monoclinic cesium actinium yttrium telluride (Cs4AcY3Te8) (space group No. 12) by DFT (PBEsol) => mixing enthalpy with respect to P63/mmc CsAcTe2 and P63/mmc CsYTe2 11.65 meV atom⁻¹